Calculated properties

When the reaction O-Ti(NMe2)3* + OH → O-Ti(NMe2)2(OH)* + NMe2 (ligand's substitution by a radical; following O-H* + Ti(NMe2)4 → O-Ti(NMe2)3* + HNMe2; the grafted Ti is bonded to one O of the surface) on anatase TiO2(001) ALD starting surface with 4.7 terminal hydroxyls (OH) per nm² (1.28 nm² surface cell) is calculated with rev-vdW-DF2//r2SCAN+rVV10 (remark: not checked against measurements; the starting surface has a lower form), the reaction energy (from the separated reactants to the separated products) is -1.68 eV.